{"formula": "a-HfO2 (6.7 OH/nm²)", "case": "reaction O-H* + HfCp2Cl2 → O-Hf(C5H5)Cl2* + CpH (HfCp2Cl2 = dichlorobis(cyclopentadienyl)hafnium) at a full inhibitor layer of bis(dimethylamino)dimethylsilane (bound by SiMe2(NMe2)2 + H* → SiC4H12N* + C2H7N; 1.7 per nm²), less one molecule per cell,, 10 Pa gas pressure, 1.19 nm² cell", "xc": "transition-state theory on optB88-vdW//r2SCAN+rVV10", "remark": "not checked against measurements; from a constrained structure, not a true saddle; one patch of a glass that a learned potential made; with estimated vibrations", "log10 of the net rate per site in s⁻¹ at 150 °C, ignoring competing reactions": -15.4, "log10 of the net rate per site in s⁻¹ at 250 °C, ignoring competing reactions": -10.4, "log10 of the net rate per site in s⁻¹ at 350 °C, ignoring competing reactions": -8.6}
{"formula": "clean ruthenium (0001) surface", "case": "reaction AlMe2(OiPr) → AlMe(OiPr)* + Me* (AlMe2(OiPr) = isopropoxodimethylaluminium) at a full inhibitor layer of acetic acid (bound by AcOH → C2H3O2* + ½ H2; 7.6 per nm²), less one molecule per cell,, 10 Pa gas pressure, 1.57 nm² cell", "xc": "transition-state theory on optB88-vdW//r2SCAN+rVV10", "remark": "not checked against measurements; from a constrained structure, not a true saddle; the product can fall back, so it assumes a further step that takes 1 s; with estimated vibrations", "log10 of the net rate per site in s⁻¹ at 150 °C, ignoring competing reactions": -3.1, "log10 of the net rate per site in s⁻¹ at 250 °C, ignoring competing reactions": -3.0, "log10 of the net rate per site in s⁻¹ at 350 °C, ignoring competing reactions": -2.9}
{"formula": "amorphous SiO2 with 4.1 OH per nm²", "case": "reaction SiMe2(nBu)(NMe2) → SiC8H21N(H)* (in which the surface's O-H bond parts, with what it took from the surface in brackets; SiMe2(nBu)(NMe2) = butyl(dimethylamino)dimethylsilane), 1.45 nm² cell, gas at 10 Pa", "xc": "transition-state theory on optB88-vdW//r2SCAN+rVV10", "remark": "r2SCAN+rVV10 missed its lab check on sticking probabilities; one patch of a glass that a learned potential made; the product can fall back, so it assumes a further step that takes 1 s; the saddle may be that of another motion; the slab has a lower form", "log10 of the net rate per site in s⁻¹ at 150 °C, ignoring competing reactions": 2.7, "log10 of the net rate per site in s⁻¹ at 250 °C, ignoring competing reactions": 0.3, "log10 of the net rate per site in s⁻¹ at 350 °C, ignoring competing reactions": -2.4, "log10 of the net rate per site in s⁻¹ at 450 °C, ignoring competing reactions": -4.3}
{"formula": "TiN(100) (clean surface)", "case": "reaction Mo(cht)(CO)3 → C10H7MoO3* + H* (by C-H scission, with the H going to the surface's N; Mo(cht)(CO)3 = tricarbonyl(cycloheptatriene)molybdenum), 10 Pa gas pressure, 1.16 nm² cell", "xc": "transition-state theory on rev-vdW-DF2//r2SCAN+rVV10", "remark": "this method missed its lab check on sticking probabilities; the adsorbed molecule has a nearly broken bond; the product can fall back, so it assumes a further step that takes 1 s; with estimated vibrations", "log10 of the net rate per site in s⁻¹ at 150 °C, ignoring competing reactions": -17.9, "log10 of the net rate per site in s⁻¹ at 250 °C, ignoring competing reactions": -14.4, "log10 of the net rate per site in s⁻¹ at 350 °C, ignoring competing reactions": -12.7, "log10 of the net rate per site in s⁻¹ at 450 °C, ignoring competing reactions": -12.9}